Calculated properties

compound & symmetry & case & functional & median group speed of heat-carrying modes in the direction of best heat conduction [km/s] & τ$_{median}$ of heat carriers along the axis of largest κ [ps] \\
\hline
GaTe & R3m & temp. 600 K & r2SCAN+rVV10 & 1.6 & 21 \\